orthorhombic Ba₂ZnAs₂ (Ibam) | r2SCAN | net spin moment 0.00 μB per atom